We ran HSE06 on a (11-20)-oriented surface of SrIn2SnO6 (R-3, rhombohedral) (d_slab = 11.1 Å) and found that its computed smallest direct gap is 3.309 eV.

When wurtzite CdSe (P63mc) is calculated with vdW-DF2, the computed smallest direct gap is 0.584 eV. Experiment gives it a band gap of 1.8 eV (0 K).

When dicopper tin trisulfide (Cmc2_1, orthorhombic) is calculated with HSE06, the computed smallest direct gap is 0.767 eV.

When the (010) surface of PbSnSTe (P21/m) (8.6 Å film) is calculated with GW (G₀W₀@r2SCAN), the computed smallest direct gap is 1.996 eV.

When a nanosheet of tin(II) chloride (C2/m, monoclinic) (layer count 1) is calculated with rVV10, the computed smallest direct gap is 2.600 eV. In experiments on bulk SnCl2 (Pnma), the band gap is 3.9 eV.

When a nanosheet of Nb2Sn3S7Se3 (Cm, monoclinic) (layer count 1) is calculated with HISS, the computed smallest direct gap is 0.665 eV.

We ran HSE06 on a (010)-oriented slab of Li2TlCl3 (≈8-Å-thick layer, indices in the ordered crystal's lattice basis) and found that its computed smallest direct gap is 4.378 eV.

We ran HSE06 on Ba4SnF10 (I4/m, tetragonal) and found that its computed smallest direct gap is 6.178 eV.

When a (0 1 0)-oriented surface of Sr2AlGeAs (P2_1/m, monoclinic) (d_slab = 12.8 Å) is calculated with HISS, the computed smallest direct gap is 0.804 eV.

We ran HISS+SOC on a nanosheet of GaAlSe3 (Cmc2_1, orthorhombic) (2L) and found that its computed smallest direct gap is 3.245 eV.

We ran vdW-DF3-opt1 on a (1 0 0)-oriented surface of BaBiS2F (P4/nmm, tetragonal) (d_slab = 10.5 Å) (remark: doubtful: the gap is so narrow that the bands may be crossed or inverted) and found that its computed smallest direct gap is 0.385 eV.

When ZnWO4 (P21/c) is calculated with HISS, the computed smallest direct gap is 2.594 eV.

When a nanosheet of TiMo2S5Se (Cm, monoclinic) (2L) is calculated with r2SCAN (remark: doubtful: the gap is so narrow that the bands may be crossed or inverted), the computed smallest direct gap is 0.274 eV.

When the (11-20) surface of Cd2Hg2SSe3 (P3m1) (4.3 Å film) is calculated with HISS, the computed smallest direct gap is 2.920 eV.

When the (11-20) surface of In3Ga2P2Sb3 (R3m) (6.5 Å film) is calculated with LDA, the computed smallest direct gap is 0.429 eV.

We ran HSE06 on SrV2O6 (C2/m) and found that its computed smallest direct gap is 4.153 eV.